DFT results

compound, symmetry, functional, compression modulus [GPa]
CuMn2F6, Pbcn, r²SCAN+U, 90
Heusler ScPd2In, Fm-3m, PBE, 119
MoCrB8, "P2/m, monoclinic", r2SCAN, 259
Cs2NaNbF6, "Fm-3m, cubic", r2SCAN, 41